Simulation summary

Within LAK on r²SCAN geometries, a Ga atom (bonded to 4 O; 3.47 Å from the defect) at an O vacancy holding two H (charge 0; as two H on metals; the missing O was bonded to 2 In, 1 Ga and 1 Zn; nearest metals In at 1.6 Å, Ga at 1.8 Å, Zn at 2.7 Å, In at 3.3 Å and Ga at 3.8 Å) in amorphous oxide with a metal composition of In:Ga:Zn = 1:3:2 (remark: such values missed their lab check; a learned potential made the glass; the structure isn't a minimum in HSE06; includes a lasting rearrangement of the glass; the sign means little, as η is near 1) is found to have a ⁷¹Ga quadrupolar coupling constant C_Q of -11.2 MHz.
Within r²SCAN+rVV10 on rescaled PBEsol geometries, the (3 2 $\bar{3}$) face of moly disilicide (MoSi$_2$) (C11b structure, unreconstructed, vicinal to (110)) (remark: not checked against measurements) is found to have a work function Φ of 4.27 eV.
Within optB88-vdW//r²SCAN+rVV10, Mo(C6H6)2 adsorbed on a full inhibitor layer of bis(dimethylamino)dimethylsilane (bound by SiMe2(NMe2)2 → SiC4H12N* + C2H6N*; 1.3 per nm²) on clean W(110) (1.48 nm² periodic slab model) (remark: not checked against measurements; a structure isn't fully relaxed) is found to have an energy of molecular adsorption, with negative values meaning bound of -0.72 eV.
Within r²SCAN+rVV10//rev-vdW-DF2, the reaction CH$_3$N(C)CH$_2$CHCH$_2$* + O* → CH$_3$N(C)CH$_2$CCH$_2$* + OH* on the Ni(111) surface (remark: the same calculation in rev-vdW-DF2 missed its lab check) is found to have a ΔE‡ from the separately adsorbed reactants of 1.26 eV.
Within ωB97M-V/SMD//B3LYP-D4 with no outer waters, the [WO$_2$(C$_2$H$_3$O$_2$)$_2$(OH)$_2$]²⁻ anion in water (distorted octahedral, singlet, ligand bound by 2 carboxyl O; ligand, in any protonation state: acetate) is found to have an intrinsic atomic orbital (IAO) charge of the W atom of 2.04 e, a mean intrinsic atomic orbital charge per acetate ligand of -0.74 e, a mean q$_{IAO}$ per oxo ligand of -0.78 e, an average IAO charge per hydroxide ligand of -0.49 e and a maximum hydrogen IAO charge of 0.393 e.
Within optB88-vdW//r²SCAN+rVV10, tris(dimethylamino)silane adsorbed on a full inhibitor layer of aniline (bound by aniline → C6H6N* + ½ H2; 1.9 per nm²), less one molecule per cell, on clean Ru(0001) (1.57 nm² periodic slab model) (remark: not checked against measurements) is found to have an energy of molecular adsorption, with negative values meaning bound of -1.29 eV.
Within r²SCAN ΔSCF, Ta on Si's site in 4H-SiC [P63mc] (4H polytype, charge +1, on the Si site with 4 C at 1.88 to 1.89 Å, atom: C with 3 Si at 1.88 to 1.89 Å and 1 Ta at 2.02 Å, 2.0 Å from the defect) (remark: such values missed their lab check) is found to have a C 1s XPS chemical shift vs. the equivalent site in the defect-free crystal of 0.30 eV, a C 1s XPS chemical shift vs. the mean of all carbon sites in the defect-free crystal of 0.27 eV, an initial-state contribution to the C 1s core-level shift relative to the same site in the perfect crystal of 0.45 eV and a core-hole screening component of the carbon 1s XPS chemical shift vs. the same crystallographic site in the defect-free crystal of -0.15 eV.
Within rev-vdW-DF2//r²SCAN+rVV10, the etch step *InF + *O + HF(g) + H2O(g) → *InF-F + *O-H + H2O(g) (HF splitting its H-F bond over InF and O, with H2O as the proton's relay) on fluorinated bixbyite In$_2$O$_3$(111) surface with 3.4 bridging F/nm² (at a site with one In that starts bonded to O at 2.15, O at 2.16, O at 2.20, O at 2.25, O at 2.27 and F at 2.28 Å, 1.78 nm² cell) (remark: not checked against measurements; other bonds change too; the path is probably at a poor site; the product isn't quite the equation's) is found to have an overall reaction energy (isolated reactants to isolated products) of -0.91 eV, a final-state energy relative to the separated reactants (products still adsorbed) of -1.40 eV and a desorption energy E$_{des}$ of the volatile product of 0.49 eV.
gaseous Ni(CO)2(OH2) (name: aquadicarbonylnickel) was studied in CCSD(T)//ωB97X-D3(BJ) (remark: not checked against measurements; a large triples correction), where its vertical IE equals 7.74 eV and its AIE equals 7.16 eV.
Os substituting for Mg in periclase (magnesium monoxide) (charge-state-specific ground-state geometry) was studied in r2SCAN meta-GGA (remark: not checked against measurements), where its relaxation volume in charge state 0 equals 2.2 Å^3, its biaxial strain coefficient of the formation energy, (001) plane, tensile strain positive, charge state q = 0 equals -32 meV/% and its strain coefficient of the formation energy for uniaxial stress along [110], tension positive, charge state q = 0 equals -15 meV/%.
gaseous AlMe3(NCMe) (name: (acetonitrile)trimethylaluminium) was studied in ωB97X-D3(BJ), where its Hirshfeld charge on Al equals 0.45 e, its Hirshfeld charge q(CH3) of each methyl ligand equals -0.25 e and its Hirshfeld charge on the acetonitrile ligand equals 0.29 e.
An In atom (with a share of the trapped electrons; neighbours O at 2.10, 2.11, 2.11, 2.15 and 2.53 Å; nearest metal In at 2.88 Å; 6.21 Å from the defect) at interstitial H (charge -1; as a hydroxyl; nearest metals Zn at 2.2 Å, In at 2.4 Å, In at 2.6 Å, Ga at 2.7 Å and Zn at 3.2 Å) in amorphous oxide with a metal composition of In:Ga:Zn = 4:1:1 was studied in r2SCAN meta-GGA (remark: such values missed their lab check, which had only other elements; a learned potential made the glass; the structure isn't a minimum in HSE06; metals trap two of the electrons, and in HSE06 such forms are almost never as stable as charge +1; includes a lasting rearrangement of the glass), where its quadrupole coupling constant C_Q of ¹¹⁵In equals 225 MHz and its EFG asymmetry parameter η equals 0.37.
Within B2GP-PLYP-D3(BJ)//ωB97X-D3(BJ), F⁻ production by DEA to gas-phase CHF$_2$CF$_2$ with C$_2$HF$_3$ as the neutral fragment (parent molecule: 1,1,2,2-tetrafluoroethyl radical) (remark: not checked against measurements) is found to have a 0 K thermochemical threshold energy of -0.83 eV.
Within HSE06 on r²SCAN+rVV10 geometries, polar o-Hf$_{0.5}$Zr$_{0.5}$O$_2$ co-doped on the cation sublattice with Gd (12.5%) and Ta (12.5%) (zero stress, one Hf$_{12}$Zr$_{12}$Gd$_4$Ta$_4$O$_{64}$ SQS supercell, best unconstrained minimum-energy path found for switching 32 f.u.) (remark: the saddle is unconfirmed; 4f levels left out) is found to have a computed energy gap (at the transition state) of 5.48 eV.
B on Si's site next to S on Si's site in diamond cubic Si [Fd-3m] (charge 0, C3v symmetry, local vibrational mode: the only one, 2-fold degenerate) was studied in r2SCAN meta-GGA, where its harmonic vibrational wavenumber equals 705 cm-1, its harmonic frequency calculated in the 64-atom host supercell with one k-point equals 716 cm-1 and its harmonic vibrational frequency with the defect's ¹¹B replaced by ¹⁰B equals 733 cm-1.
Within HSE06 on r²SCAN+rVV10 geometries, 8 ML MoS$_2$ in the AbA BcB CaC AbA BcB CaC AbA BcB stacking arrangement (stacking notation starts at the bottom, capitals mark anions) (remark: not checked against measurements) is found to have a computed energy gap of 1.25 eV.